Crystal  Symmetry  Case  Functional  Remark  Result
amorphous oxide of Ga and Zn in the atomic ratio 1:2  -  O atom (bonded to 1 Ga and 2 Zn at 1.82 to 1.92 Å), pristine, quenched model 4  r2SCAN with semicore states  such values missed their lab check; a learned potential made the glass  NQCC C_Q for ¹⁷O 5.65 MHz
amorphous In-Zn oxide (In:Zn = 5:1)  -  In atom (bonded to 5 O; 3.15 Å from the defect) at an O vacancy with one H 3.7 Å away (charge -1; as H on metal; the missing O was bonded to 3 In; the metals nearest to the vacant site are In at 1.9 Å, In at 2.0 Å, In at 2.4 Å, In at 2.7 Å and Zn at 4.0 Å)  LAK on r2SCAN geometries  such values missed their lab check, which had only other elements; a learned potential made the glass; the structure isn't a minimum in HSE06; it may ionize in a larger cell; metals trap two of the electrons, and in HSE06 such forms are almost never as stable as charge +1  ¹¹⁵In quadrupolar coupling constant C_Q 309 MHz
amorphous oxide of Ga and Zn in the atomic ratio 5:1  -  O atom (bonded to 2 Ga and 1 Zn at 1.83 to 1.98 Å), pristine, quenched model 3  r2SCAN with semicore states  such values missed their lab check; a learned potential made the glass  NQCC C_Q for ¹⁷O 4.70 MHz
amorphous oxide of In and Zn in the atomic ratio 1:1  -  O atom (bonded to 3 In and 2 Zn; 3.32 Å from the defect) at an O vacancy (charge 0; the missing O was bonded to 3 In; nearest metals In at 2.0 Å, In at 2.3 Å, In at 2.6 Å, Zn at 3.2 Å and Zn at 3.3 Å)  LAK on r2SCAN geometries  such values missed their lab check; a learned potential made the glass; it may ionize in a larger cell; the sign means little, as η is near 1  NQCC C_Q for ¹⁷O -0.73 MHz
clean Ge(111) 2×2 surface with Ge adatoms  -  neutral Bi atom on Ge's site, in-plane supercell area 1.66 nm²  r2SCAN+rVV10  -  mean length of the Bi atom's bonds to the host (in an adatom's place) 2.92 Å; mean length of the Bi atom's bonds to the host (in the top atomic layer (a site that bears an adatom)) 2.84 Å; average length of the Bi–host bonds at a top-layer threefold site 2.71 Å; mean Bi–host bond distance with Bi in the 2nd atomic layer 2.75 Å; average bismuth–host bond length (bismuth in the third atomic layer) 2.73 Å; mean distance from bismuth in the sixth atomic layer to its bonded host neighbours 2.70 Å
o-hafnium oxide  Pca2_1, orthorhombic  Y dopant on a Hf site next to a Zr dopant on a Hf site, charge 0, spin 1/2, about C1 symmetry, nucleus: Hf with 7 O at 2.08 to 2.21 Å, 2.13 Å from the atom with the most spin  r2SCAN on HSE06 geometries  the electron may be partly the host's own  atomic spin population (Voronoi partitioning) -0.009 electrons
Al(C2H5)3Cl* + ZrCl3* → Al(C2H5)2Cl* + Zr(C2H5)Cl3* on the Al-terminated (110) surface of D0₂₃ ZrAl3  -  -  harmonic transition-state theory on optB88-vdW//rev-vdW-DF2  the same calculation in rev-vdW-DF2 missed its lab check on barriers; the saddle is only one stage's, and another may be higher; DFT didn't follow the whole path  base-10 logarithm of the per-site forward rate constant in s⁻¹ at 200 °C and unit coverages 8.7; base-10 logarithm of the per-site forward rate constant in s⁻¹ at 300 °C and unit coverages 9.2; base-10 logarithm of the per-site forward rate constant in s⁻¹ at 400 °C and unit coverages 9.6; log10(k_rev/s⁻¹) at 300 °C, per site at unit coverages 2.5
the transition state of the gas-phase protolysis In(CH3)3 + CH3C(O)OH → In(CH3C(O)O)(CH3)2 + CH4  -  singlet path  ωB97X-D3(BJ)  -  abs(ν_imag) 1156 cm^-1; overall charge on the first reactant's atoms by Hirshfeld (stockholder) partitioning 0.07 e